Crystal  Space group  Method  Result
Li5SbSe4  Immm, #71  DFT-r2SCAN  Li–Se nearest-neighbor distance 2.53 angstrom; Sb–Se nearest-neighbor distance 2.87 angstrom
La2GeS5  Pbam  DFT-r2SCAN  Ge–S nearest-neighbor distance 2.40 angstrom; La–S nearest-neighbor distance 2.83 angstrom
intermetallic Ni2Cu2Zn3  Cmmm, #65  DFT-r2SCAN  shortest Cu–Cu bond length 2.38 angstrom; Cu–Zn nearest-neighbor distance 2.50 angstrom; Ni–Cu nearest-neighbor distance 2.53 angstrom; Ni–Zn nearest-neighbor distance 2.54 angstrom
BaCaSb  P4/nmm  r2SCAN+rVV10  Ca–Sb nearest-neighbor distance 3.29 angstrom; Ba–Sb nearest-neighbor distance 3.64 angstrom
La3Au4Ge2 (lanthanum gold germanide)  C2/m, #12  DFT-r2SCAN  Au–Ge nearest-neighbor distance 2.59 angstrom; La–Au nearest-neighbor distance 3.24 angstrom; La–Ge nearest-neighbor distance 3.26 angstrom
intermetallic Hf3Co2Cu  Cmmm, #65  DFT-r2SCAN  Hf–Co nearest-neighbor distance 2.74 angstrom; Hf–Cu nearest-neighbor distance 2.76 angstrom
Ba4Cu3Si20 (barium copper silicide)  Pm-3n, #223  DFT-r2SCAN  Cu–Si nearest-neighbor distance 2.37 angstrom; shortest Si–Si bond length 2.37 angstrom; Ba–Si nearest-neighbor distance 3.29 angstrom
CsFeO4  Pnma  r2SCAN+U  Fe–O nearest-neighbor distance 1.60 angstrom; Cs–O nearest-neighbor distance 3.08 angstrom
MnPdIrO6 (manganese palladium iridium oxide)  P-31c, #163  r2SCAN+U  Ir–O nearest-neighbor distance 1.94 angstrom; Pd–O nearest-neighbor distance 2.00 angstrom; Mn–O nearest-neighbor distance 2.09 angstrom
Rb3Sc2PuS6  C2/m  r2SCAN+rVV10  Sc–S nearest-neighbor distance 2.63 angstrom; Pu–S nearest-neighbor distance 2.78 angstrom; Rb–S nearest-neighbor distance 3.20 angstrom
BaOs2Si2 (barium osmium silicide)  Fddd, #70  DFT-r2SCAN  Os–Si nearest-neighbor distance 2.35 angstrom; Ba–Si nearest-neighbor distance 3.36 angstrom
NbF4 (niobium(IV) fluoride)  I4/mmm, #139  r2SCAN+rVV10  Nb–F nearest-neighbor distance 1.87 angstrom
Mn(NH3)2I2  C2/m, #12  r2SCAN+U+rVV10  N–H nearest-neighbor distance 1.02 angstrom; Mn–N nearest-neighbor distance 2.17 angstrom; H–I nearest-neighbor distance 2.89 angstrom
Ti4Mo2Si3C3  C2/c  DFT-r2SCAN  Mo–C nearest-neighbor distance 2.07 angstrom; Ti–C nearest-neighbor distance 2.10 angstrom; Mo–Si nearest-neighbor distance 2.58 angstrom
CaBeZr2N4 (calcium beryllium zirconium nitride)  Cmcm, #63  DFT-r2SCAN  Be–N nearest-neighbor distance 1.70 angstrom; Zr–N nearest-neighbor distance 2.18 angstrom; Ca–N nearest-neighbor distance 2.54 angstrom
Cs2PtI2Br4  I4/mmm, #139  r2SCAN+rVV10  Pt–Br nearest-neighbor distance 2.49 angstrom; Pt–I nearest-neighbor distance 2.69 angstrom; Cs–Br nearest-neighbor distance 3.80 angstrom
CsTiSbO4  P2_1/m, #11  r2SCAN+rVV10  Ti–O nearest-neighbor distance 1.78 angstrom; Sb–O nearest-neighbor distance 1.96 angstrom; Cs–O nearest-neighbor distance 3.03 angstrom
Na3Ce2NpSe6 (sodium cerium neptunium selenide)  C2/m, #12  r2SCAN+rVV10  Np–Se nearest-neighbor distance 2.94 angstrom; Ce–Se nearest-neighbor distance 2.97 angstrom; Na–Se nearest-neighbor distance 3.03 angstrom
Tl2NiNp3O12 (thallium nickel neptunium oxide)  C2/m, #12  DFT-r2SCAN  Np–O nearest-neighbor distance 1.86 angstrom; Ni–O nearest-neighbor distance 2.00 angstrom; Tl–O nearest-neighbor distance 2.85 angstrom
Tl3In3CrCl8 (thallium indium chromium chloride)  C2/m, #12  r2SCAN+U+rVV10  Cr–Cl nearest-neighbor distance 2.44 angstrom; In–Cl nearest-neighbor distance 3.11 angstrom; Tl–Cl nearest-neighbor distance 3.13 angstrom
RbHf2Se4 (rubidium hafnium selenide)  C2/m, #12  r2SCAN+rVV10  Hf–Se nearest-neighbor distance 2.68 angstrom; Rb–Se nearest-neighbor distance 3.39 angstrom
Li5CrBr8 (lithium chromium bromide)  Cmmm, #65  r2SCAN+U  Cr–Br nearest-neighbor distance 2.53 angstrom; Li–Br nearest-neighbor distance 2.65 angstrom
intermetallic ZrFe6Ga6  Immm, #71  DFT-r2SCAN  shortest Fe–Fe bond length 2.48 angstrom; Fe–Ga nearest-neighbor distance 2.53 angstrom; Zr–Ga nearest-neighbor distance 2.80 angstrom
intermetallic Hf6MnRu5  Immm, #71  DFT-r2SCAN  Hf–Mn nearest-neighbor distance 2.75 angstrom; Hf–Ru nearest-neighbor distance 2.77 angstrom